Simulation summary

| compound | symmetry | case | measured | theory | remark | result |
|---|---|---|---|---|---|---|
| intermetallic MnFe3 | Pm-3m | - | - | PBEsol | doubtful | bulk modulus 321 GPa |
| Sb1 Sc1 Sn1 Te4 | R3m | P on the Te site (next to 3 Sc and 3 Sn), 1 of 16 replaced | - | rev-vdW-DF2 | - | lattice constant a 4.235 Å; lattice constant c 41.22 Å; mean distance from the doped site to its 6 nearest neighbours 2.890 Å; change in volume per atom -3.051 % |
| S2 Se2 Ta1 W1 | P3m1 | Sb on the Se site (next to 3 Ta), doped with 25% antimony | - | PW91 | - | density of states within about 0.4 eV of the Fermi level 0.305 states/eV per atom |
| niobium tungsten tin sulfide (NbW2SnS8) | P-6m2 | P on the S site (site 2 of 4), 1 of 24 replaced | - | r2SCAN+rVV10 | - | density of states within about 0.4 eV of the Fermi level 0.217 states/eV per atom |
| Br1 Cl1 N2 Zr2 | R3m | - | - | PBE+D3(BJ) | without LO-TO splitting | top optical phonon 604 cm⁻¹ |
| hexagonal CdTe | - | (11-20) slab, 7.0 Å thick | CdTe (phase not stated): ionisation energy 5.78 eV (p-type, quoted as hole affinity) | PBEsol | - | ionization potential 5.5 eV |
| As1 I1 Sn2 | R-3m | (11-20) slab, 6.4 Å thick | - | PBE | - | work function 4.3 eV |
| zinc chloride (ZnCl2) | I-42d | (110) slab, 7.8 Å thick | - | PBE+D3 | - | electron affinity 3.8 eV |
| barium tin lead oxide (Ba2SnPbO6) | I4/m | - | - | SevenNet-l3i5 (machine-learned potential) | - | energy of formation -1.9 eV per atom |
| hexagonal HgO | P3121 | neutral interstitial H, 24-atom simulation cell | undoped HgO (Pnma): band gap 2.2 eV | PBE+D3(BJ) | - | calculated widest gap near the Fermi level 0.714 eV; calculated gap between filled and empty levels 0.000 eV |
| Zr2Ti2NbN5 | C2/m | (100) surface, 18.2 Å film | - | PW91 | doubtful: it includes the strain energy of another functional's geometry | surface energy 2.6 J/m² |
| CuPt-ordered Ga2AsSb | R3m | (11-20) surface, 4.2 Å film | - | PBEsol | - | ionization potential 5.0 eV |